Simulation summary

LAK on r2SCAN geometries gives a Ga atom (bonded to 4 O; 3.22 Å from the defect) at interstitial H (charge -1; as H on metal; nearest metals Zn at 1.8 Å, In at 2.0 Å, Ga at 2.8 Å, Ga at 3.1 Å and In at 3.2 Å) in amorphous InGaZnO4 (remark: such values missed their lab check; a learned potential made the glass; usually not the lowest form at this charge) a quadrupole coupling C_Q of ⁷¹Ga of 18.9 MHz.